At the r2SCAN+rVV10 level, Li3Sn2Cl7 (P1) shows a static dielectric constant of 35. According to r2SCAN, Li3In3Mo2O12 (R3) has a static dielectric constant of 32. According to r2SCAN+rVV10, KNaSe3 (Cmc21) has a static dielectric constant of 12. According to r2SCAN+rVV10, KLi5Se3 (Imm2) has a static dielectric constant of 9. According to r2SCAN+rVV10, Cd2Ru(CN)6 (P-31m) has a static dielectric constant of 7. According to r2SCAN, Ho2Ge2O7 pyrogermanate has a static dielectric constant of 11. According to r2SCAN, Ga4SiP2S (I-4) has a static dielectric constant of 13. At the r2SCAN level, TlPaO4 (I41/a) shows a static dielectric constant of 62. At the r2SCAN level, ThSe2 (P4/n) shows a static dielectric constant of 25. According to r2SCAN+rVV10, NaLiZnCl4 (Pna21) has a static dielectric constant of 4. At the r2SCAN level, RbHClF (Ima2) shows a static dielectric constant of 6. At the r2SCAN level, Li2HgSnSe4 (I-42m) shows a static dielectric constant of 12. According to r2SCAN+rVV10, Ti(SeO3)(SeO4) (P3) has a static dielectric constant of 15. According to r2SCAN, Ba4Pb3O10 (Cmce) has a static dielectric constant of 24. At the r2SCAN+rVV10 level, In3IBr2 (Cmcm) shows a static dielectric constant of 52. At the r2SCAN level, DyGaO3 (P63cm) shows a static dielectric constant of 12. According to r2SCAN+rVV10, AlVO2F4 (Pc) has a static dielectric constant of 12. At the r2SCAN+rVV10 level, Mg(BF4)2 (P1) shows a static dielectric constant of 4. According to r2SCAN, TlAuHfTe3 (P2_1/m) has a static dielectric constant of 27. At the r2SCAN+rVV10 level, Ruddlesden-Popper Ba2ZrO4 (I4/mmm) shows a static dielectric constant of 32. According to r2SCAN+rVV10, LiV2O5F (Cm) has a static dielectric constant of 35. At the r2SCAN level, TaO(PO4) (Cc) shows a static dielectric constant of 55. According to r2SCAN+rVV10, BaHfS3 (I4/mcm) has a static dielectric constant of 50. At the r2SCAN level, LiB13C2 (Imma) shows a static dielectric constant of 13.